First-principles data

Task: estimate the rev-vdW-DF2 result for an atomically thin sheet of GeCrTe3 (R-3, no. 148) (2-layer-thick film) (remark: doubtful: the gap is so narrow that the bands may be inverted).
Answer: electron effective mass 0.70 electron masses

Q: What does GGA-PBE give for the Na4MgTe2Cl2(100) surface (I4/mmm, no. 139) (11.8 Å thin film)?
A: The electron affinity is 2.88 eV.

Task: estimate the PBE+D3(BJ) result for a neutral I vacancy in NaI (Fm-3m) (32-atom cell, Na-rich).
Answer: formation energy 1.00 eV

Q: What does WC give for the (001) surface of VO2 (Pnma) (16.8 Å film)?
A: The largest spin moment on one atom is 0.820 μB.

Task: estimate the GGA-PBEsol result for a neutral S vacancy (5-fold site) in a sheet of SrBiS2F (20-atom cell, from the pure elements) (remark: doubtful).
Answer: formation energy 1.78 eV

Task: estimate the Stillinger-Weber (force field) result for the (100) surface of CdHg4Te5 (I-4m2) (9.4 Å film).
Answer: surface energy 0.46 J/m²

Task: estimate the r²SCAN result for a neutral vacant arsenic site (Va_{As}) in B2AsSb (R3m, no. 160) (28-atom simulation cell).
Answer: net spin moment of the cell 1 μB and largest spin moment on one atom 0.237 μB

Task: estimate the MACE-MPA-0 (machine-learned potential) result for Pt3Zn2Ni (C2/m).
Answer: formation energy -0.40 eV per atom

Q: What does rigid-ion Morse (force field) give for Sn2ZrGeSi4O16 (Fmmm, no. 69) (remark: doubtful: the cell and its end members may not have kept one structure)?
A: The energy of mixing from SnGeSi2O8 and SnZrSi2O8 in the Pmmm structure is 8.336 meV/atom.

Q: What does mBJ give for H substituting for O (next to 3 Mg and 3 Zn) in Mg3ZnO4 (R-3m) (1 in 16) (remark: doubtful)?
A: The net spin moment of the cell is 0.125 μB and the largest spin moment on one atom is 0.011 μB.

Q: What does DFT-LDA give for the (001) surface of reidite (ZrSiO4) (I41/a) (8.0 Å film)?
A: The electron affinity is 3.79 eV.

Task: estimate the GGA-PBE result for a neutral N interstitial in InAlN2 (P3m1) (under +1.5% of biaxial strain in the (0001) plane (on the ordered crystal's own axes), 36-atom cell, from the pure elements).
Answer: formation energy 2.85 eV

Task: estimate the r²SCAN result for Cl substituting for O in RuO2 (Pa-3) (1 in 16) (remark: doubtful: the average over energy may be far from the value at the Fermi level itself, and can even change the other way).
Answer: density of states within about 0.4 eV of the Fermi level 0.477 states/eV per atom

Task: estimate the r²SCAN+D3(BJ) result for the Au4Ag(001) surface (Immm, no. 71) (14.7 Å thin film).
Answer: work function 4.94 eV

Task: estimate the DFT-LDA result for a neutral gallium-on-indium antisite defect (Ga_{In}) in InGaPAs (R3m, no. 160) (relative to the pure elements, supercell of 28 atoms) (remark: doubtful: it includes the strain energy of another functional's geometry).
Answer: formation energy 0.02 eV

Q: What does GGA-PBEsol give for KNaNb2O6 (sodium potassium niobate) (R3, no. 146)?
A: The electron effective mass is 0.86 electron masses.

Q: What does HSE give for the CuPt-ordered In0.5Ga0.5Sb(11-20) surface (4.5 Å thin film)?
A: The ionization energy is 5.24 eV.

Q: What does GGA-PBE give for a neutral vacant silicon site (Va_{Si}) in C54 titanium disilicide (biaxially strained by +2.4% in the (001) plane, supercell of 36 atoms, silicon-rich)?
A: The formation energy is 2.44 eV.

Task: estimate the GGA-PBE result for a neutral Al vacancy in AlNbO4 (Cmmm) (under +2% of biaxial strain in the (001) plane ({001} on the underlying tetragonal axes), 24-atom cell) (remark: doubtful: the moment doesn't fit the electron count, so bands are partly filled on this k-mesh).
Answer: net spin moment of the cell 2.724 μB and largest spin moment on one atom 0.317 μB

Task: estimate the MACE-MPA-0+D3(BJ) (machine-learned potential) result for ordered InSe0.5S0.5 (Pmn21, no. 31).
Answer: bulk modulus 41 GPa

Task: estimate the GGA-PBEsol result for a slab model of the (001) surface of Si2C3 (ca. 8 Å thick, outermost silicon exchanged for tin).
Answer: mean distance to the nearest neighbour 1.698 Å, height between the outermost atoms 9.436 Å and distance from a replaced site to the nearest atom of the rest of the film 2.702 Å

Q: What does DFT-LDA give for a neutral germanium-on-tungsten antisite defect (Ge_{W}) in W2MoGeSi5 (Fmm2, no. 42) (relative to the pure elements, supercell of 27 atoms)?
A: The formation energy is 4.90 eV.

Q: What does PET-OMat-S (machine-learned potential) give for the (110) surface of W5Re2 (C2/m) (12.9 Å film)?
A: The surface energy is 3.19 J/m².

Task: estimate the GGA-PBEsol result for a neutral Zn vacancy (site 2 of 3) in Mg2Zn3S5 (Cm) (30-atom cell) (remark: doubtful: the moment doesn't fit the electron count, so bands are partly filled on this k-mesh).
Answer: net spin moment of the cell 0.982 μB and largest spin moment on one atom 0.135 μB